Simulation summary

* Ti3Zn2Ga (space group Cmmm): GGA-PBEsol density 6.39 g/cm³, energy above competing phases -1 meV/atom, states at Fermi level 0.97 per eV per atom
* Ta (space group Im-3m): r²SCAN density 16.65 g/cm³, energy above competing phases 9 meV/atom, cohesive energy 7.96 eV/atom, states at Fermi level 1.23 per eV per atom [lab value: density = 16.4 g/cm³ (298 K), cohesive energy = 186.9 kcal/mol (heat of atomization)]
* Ca2MnF6 (space group I4/mmm): r2SCAN+U density 3.60 g/cm³, energy above competing phases 20 meV/atom
* InScTe₂ (space group R3̄m): r2SCAN+rVV10 density 5.70 g/cm³, energy above competing phases 20 meV/atom, cohesive energy 3.94 eV/atom, states at Fermi level 0.13 per eV per atom
* GdHgSn₂ (space group P4/mmm): r²SCAN density 9.87 g/cm³, energy above competing phases 15 meV/atom, cohesive energy 3.20 eV/atom, states at Fermi level 0.43 per eV per atom
* FeSi-type GeRu: r²SCAN density 10.09 g/cm³, energy above competing phases 7 meV/atom, cohesive energy 5.35 eV/atom
* MgCuZn (space group Imma): r²SCAN density 5.72 g/cm³, energy above competing phases -19 meV/atom, cohesive energy 2.57 eV/atom, states at Fermi level 0.23 per eV per atom
* Cu₁₅Ge₄ (space group I4̄3d): GGA-PBEsol density 8.95 g/cm³, energy above competing phases 10 meV/atom, states at Fermi level 0.20 per eV per atom
* BaCr2O4 (space group P21/m): r2SCAN+rVV10 density 5.68 g/cm³, cohesive energy 5.68 eV/atom [lab value: BaCr2O4 (orthorhombic): density = 4.9 g/cm³]
* In₄Pt₃ (space group R3̄m): r²SCAN density 11.75 g/cm³, energy above competing phases 62 meV/atom, cohesive energy 4.36 eV/atom, states at Fermi level 0.48 per eV per atom
* Ca₂MnN₃ (space group Cmce): r²SCAN density 3.63 g/cm³, energy above competing phases -75 meV/atom, cohesive energy 4.61 eV/atom
* ordered Ga₀.₅Al₀.₅Sb (space group P4̄m2): r2SCAN+rVV10 density 4.90 g/cm³, energy above competing phases 4 meV/atom, cohesive energy 3.31 eV/atom
* MnSe₆Ti₃ (space group R3̄): r2SCAN+rVV10 density 5.40 g/cm³, energy above competing phases 1 meV/atom, cohesive energy 4.72 eV/atom
* BaAl2Ti2O8 (space group P-3): r²SCAN density 3.24 g/cm³, energy above competing phases 60 meV/atom, cohesive energy 6.48 eV/atom
* MgNi₃P₄Rh₃ (space group P6̄m2): r²SCAN density 7.49 g/cm³, energy above competing phases 34 meV/atom, cohesive energy 4.83 eV/atom, states at Fermi level 0.39 per eV per atom
* KNaO₃Ti (space group C2/c): r2SCAN+rVV10 density 3.12 g/cm³, energy above competing phases -14 meV/atom, cohesive energy 5.30 eV/atom
* As₂K₃Te₄ (space group P2₁/c): r²SCAN density 3.65 g/cm³, energy above competing phases 36 meV/atom, cohesive energy 2.61 eV/atom
* CsP₅ (space group Pmc2₁): r2SCAN+rVV10 density 2.98 g/cm³, energy above competing phases -2 meV/atom, cohesive energy 3.41 eV/atom
* NiCrTe4 (space group P2/m): r2SCAN+rVV10 density 7.00 g/cm³, energy above competing phases 23 meV/atom, cohesive energy 3.40 eV/atom, states at Fermi level 0.34 per eV per atom
* AgCdInSe3 (space group C2221): r2SCAN+rVV10 density 5.68 g/cm³, energy above competing phases 2 meV/atom, cohesive energy 3.10 eV/atom
* BiGaO₃ (space group Pnma): r2SCAN+U+rVV10 density 9.38 g/cm³, energy above competing phases 47 meV/atom
* Fe₄O₃₂P₇SbZn₈ (space group P1): r2SCAN+U density 4.11 g/cm³, energy above competing phases 44 meV/atom
* NbPSc (space group Pnma): r²SCAN density 5.46 g/cm³, energy above competing phases -33 meV/atom, cohesive energy 5.77 eV/atom, states at Fermi level 0.42 per eV per atom
* Ag2SiF6 (space group P-3m1): r2SCAN+rVV10 density 5.71 g/cm³, energy above competing phases -52 meV/atom, cohesive energy 4.32 eV/atom